We ran DD-PBE0 on HSE06 geometries on a technetium dopant on a gallium site in monoclinic Ga2O3 (charge +2, spin 1, on the Ga site with 6 O at a mean 2.00 Å, about C1 symmetry, nucleus: Ga with 6 O at 1.91 to 2.16 Å, 3.13 Å from the atom with the most spin) (remark: the isotropic part lacks core polarization) and found that its ⁶⁹Ga isotropic hyperfine coupling is 43.3 MHz and its Ga-69 dipolar hyperfine constant A_dip (A∥ = A_iso + 2A_dip) is 2.07 MHz. We ran r2SCAN on HSE06 geometries on Ga-site Cr (CrGa) in GaP (charge -2, spin 5/2, about Td symmetry, nucleus: Ga with 4 P at 2.35 to 2.36 Å, 7.72 Å from the atom with the most spin, mean of 12 alike) (remark: the isotropic part lacks core polarization; in a test radical the isotropic part was over 25% off the all-electron value) and found that its ⁶⁹Ga isotropic hyperfine coupling is 3.54 MHz and its Ga-69 dipolar hyperfine constant A_dip (A∥ = A_iso + 2A_dip) is 0.13 MHz.